1. Li₃CuNi₃O₈ in R3̄m: DFT-PBE mass density 4.669 g cm⁻³, mean nearest-neighbour (NN) spacing 1.966 angstrom, lattice parameter a 5.766 angstrom, lattice parameter c 14.39 angstrom, average Cu-site bond length (6 nearest neighbors) 1.990 angstrom
2. YGaN₂ in P3m1: PET-MAD-S 1.6 (machine-learned potential) bulk modulus 129 GPa